Calculated properties

CaMn2SnO6 [R3], Ga substituting for Sn, 1 in 4; MS-PBEl (remark: doubtful: it includes the strain energy of another functional's geometry); substitution energy -0.11 eV
rhombohedral graphite (C), phosphorus at a substitutional site (PC), 1 in 64; rVV10; substitution energy 3.53 eV
ZrHf2Mg [P4mm], indium substitutional on magnesium (InMg), 1 in 9; BLYP (remark: doubtful: it includes the strain energy of another functional's geometry); substitution energy -0.51 eV
Ga3InPSb3 [P1], germanium substitutional on antimony (GeSb) (next to 3 Ga and 1 In), 1 in 12; DFT (PBEsol); substitution energy 0.34 eV